[r²SCAN+rVV10] cubic TiN (100)/half-Heusler LiZnN (100) interface (remark: this method failed a lab check: work of separation): work per unit area to separate the interface into two free surfaces = 1.86 J m⁻²
[r²SCAN+rVV10 with HSE06 band edges] tetragonal SnO₂ (110) with a tetragonal AlInP₂ (100) [zincblende (110)] overlayer, lattice match 3: VBM of AlInP₂ relative to SnO₂ = 2.44 eV, CBM of AlInP₂ relative to SnO₂ = 1.77 eV
[r²SCAN+rVV10] Im-3m W(110) on C2/c LaNbO4(010) (remark: this method failed a lab check: work of separation): work per unit area to separate the interface into two free surfaces = 1.42 J m⁻²
[r²SCAN+rVV10] tetragonal Ga₂AsP (100) [zincblende (110)]/scheelite-type SrZnF₄ (001) interface, lattice match 2: work per unit area to separate the interface into two free surfaces = 0.775 J m⁻², minimum distance across the interface d_min = 1.96 Å, dipole potential step across the interface = 0.223 eV
[r²SCAN+rVV10 with HSE06 band edges] orthorhombic Si₂N₂O (010) covered by tetragonal SrNb₄O₆ (001) (remark: this method failed a lab check: a barrier's change between two metals on one substrate): electron barrier height = 2.54 eV, hole barrier height = 4.11 eV
[r²SCAN+rVV10 with HSE06 band edges] orthorhombic MgSiN₂ (010) with a trigonal GaPO₄ (101̄0) overlayer: VBM of GaPO₄ relative to MgSiN₂ = -1.39 eV, CBM of GaPO₄ relative to MgSiN₂ = -0.267 eV
[r²SCAN+rVV10] P-AuBr (001)/cubic AlAs (100) interface, lattice match 2: work per unit area to separate the interface into two free surfaces = 0.311 J m⁻², minimum distance across the interface d_min = 3.04 Å, dipole potential step across the interface = -1.18 eV
[DFT-r2SCAN] Cd₈LiPd₄ [I4/mmm], (111) surface plane: γ_surf = 0.89 J m⁻²